| crystal | system | functional | remark | result |
|---|---|---|---|---|
| polar orthorhombic (Pca21) ZrO2 with Ba on 3.12% of the cation sites and compensating vacancies on 1.56% of the O sites | (001) film at 0% biaxial strain, one quasi-random Zr31BaO63 cell | r2SCAN+rVV10 | - | mean Bader net atomic charge on barium 1.53 e; mean Bader net atomic charge on zirconium 2.68 e; mean Bader net atomic charge on oxygen -1.34 e |
| CH₃CH₂CH adsorbate on a Si/Ti-terminated (131) slab of C54-type TiSi₂ (bulk axes a < b < c) | - | RPBE//rev-vdW-DF2 | the same calculation in rev-vdW-DF2 missed its lab check | formation energy w.r.t. CH₄(g) + H₂(g) 2.42 eV |
| tetragonal P42/nmc phase of ZrO₂ with 12.5% of its cations replaced by Si atoms clustered on adjacent sites | Zr₂₈Si₄O₆₄ supercell, zero stress | r2SCAN+rVV10 | the tetragonal cell is distorted, and is tetragonal only on average | cell volume divided by the number of cation sites 33.00 Å^3 |
| diamond-cubic Ge | Cr at a substitutional site, net charge: -1, number of unpaired electrons: 3 | DFT (PBEsol) | from a small supercell, whose images affect the defect strongly; the host's gap nearly or wholly closes in this functional | radial force constant kr between Cr and each of its 3 nearest Ge neighbours 7.3 eV/Å²; Cr–Ge stretching force constant for the 4th nearest Ge atom 7.9 eV/Å² |
| As substitutional at the Se site of freestanding single-layer 2H-MoSe₂ | - | rev-vdW-DF2 | not checked against measurements | neutral-defect formation energy with μ_As and μ_Se from solid As and solid Se 1.64 eV |
| Si(100)-(2×1) passivated with one H per dimer atom (two per dimer) | etch step (*Si)2SiCl2 → the surface without it + SiCl2(g) (SiCl2 leaving; once the site has reacted with 1 HCl), 1.18 nm² supercell | transition-state theory on HSE06-D3(BJ)//r2SCAN+rVV10 with a ωB97M-V cluster correction | r2SCAN+rVV10 missed its lab check on barriers; a spin crossing wasn't calculated; its electronic state is in doubt; the products lie above the transition state; the saddle may be that of another motion | log10 of the rate constant for crossing the barrier (in s⁻¹) at 25 °C -36.5; log10 of the rate constant for crossing the barrier (in s⁻¹) at 250 °C -14.5; log10 of the rate constant for crossing the barrier (in s⁻¹) at 600 °C -2.7 |
| the gas-phase dissociative ionization e⁻ + IrCp(CO)(PF3) → Ir(CO)(PF3)⁺ + Cp + 2 e⁻ | - | B2GP-PLYP-D3(BJ)//ωB97X-D3(BJ) | not checked against measurements | thermochemical reaction threshold ΔE(0 K) 12.72 eV |
| hydrogenated amorphous silicon, with 10% H (modelled as H12Si108) | reaction Si-Si + NH3 → Si-NH2 + H-Si of one molecule with one Si-Si bond, at one 2.36 Å bond picked as typical, with the attacked Si bonded to 4 Si, and the leaving Si to 4 Si at angles of 88°, 102° and 111° to the bond | r2SCAN+rVV10 | barely checked against measurements; a learned potential made the glass; other bonds change too; some cells of the glass have a lower form; probably about 0.2 eV too low, to judge by coupled cluster on molecules; a higher saddle may lie on the way | transition-state energy relative to the gas-phase molecule and pristine glass 3.32 eV |